Computed values

CdHgZn2Cl8, sheet / r²SCAN (remark: doubtful: it includes the strain energy of another functional's geometry) / formation energy per atom: -1.1 eV per atom
monoclinic Mo$_{3}$S$_{4}$SeTe in Cm, I replacing S (site 1 of 4), 1 in 20 / DFT-LDA (remark: doubtful: it includes the strain energy of another functional's geometry) / substitutional energy: 2.1 eV